Calculated properties

We ran DFT (r2SCAN) on tetragonal AgAlMg$_{4}$ in I422 and found that its energy of formation is -0.07 eV per atom.